Calculated properties

With optB88-vdW//rev-vdW-DF2, we obtain for H2 on F-precovered Rh(111) (11.9 F/nm²) (simulation cell of 1.01 nm² in the surface plane) (remark: the same calculation in rev-vdW-DF2 missed its lab check on clean surfaces; it may split as it lands) an adsorption energy difference from the bare surface (positive if weaker) of 0.12 eV.
Calculations on Ru(CH2CHCH2)2(cod) adsorbed on Ru(0001) precovered with 1.9 CH2CHCH2 per nm² (1.59 nm² cell, cod: 1,5-cyclooctadiene) with r2SCAN+rVV10//rev-vdW-DF2 (remark: the same calculation in rev-vdW-DF2 missed its lab check on clean surfaces; it may split as it lands) yield an adsorption energy difference from the bare surface (positive if weaker) of 0.27 eV.
Calculations on HCHO adsorbed on a (110) molybdenum surface already carrying 2.3 acetylacetonate groups per square nanometer (1.75 nm² cell, acac: acetylacetonate) with RPBE//rev-vdW-DF2 (remark: the same calculation in rev-vdW-DF2 missed its lab check on clean surfaces; the layer has a lower arrangement that the search missed; the clean surface's cell may differ in width) yield an adsorption energy difference from the bare surface (positive if weaker) of 0.80 eV.
With RPBE//rev-vdW-DF2, we obtain for the SiH3N(CH3)2 adsorbate on a CoSi(100) slab with Co/Si termination and 1.9 preadsorbed C5H5 per nm² (simulation cell of 1.56 nm² in the surface plane) (remark: the same calculation in rev-vdW-DF2 missed its lab check on clean surfaces; it may split as it lands; an adsorbed state may be short-lived; the clean surface's cell may differ in width) an adsorption energy difference from the bare surface (positive if weaker) of 0.39 eV.
With optB88-vdW//rev-vdW-DF2, we obtain for atomic Cl adsorbed on Ni/Si-terminated NiSi(111) precovered with 1.9 dmap per nm² (1.54 nm² cell, dmap: 1-dimethylamino-2-propoxide) (remark: the same calculation in rev-vdW-DF2 missed its lab check on clean surfaces; the layer has a lower arrangement that the search missed; the clean surface's cell may differ in width) an adsorption energy difference from the bare surface (positive if weaker) of -0.03 eV.
With optB88-vdW//rev-vdW-DF2, we obtain for MoF6 adsorbed on Si-terminated tetragonal MoSi2(112) precovered with 14.5 F per nm² (1.24 nm² cell) (remark: the same calculation in rev-vdW-DF2 missed its lab check on clean surfaces; the surface itself rearranges; the layer rearranges into a lower form than its reference; it may split as it lands; a ligand has nearly left the adsorbed molecule; the layer has a lower arrangement that the search missed; may include a further rebuilding of the surface) an adsorption energy difference from the bare surface (positive if weaker) of 1.89 eV.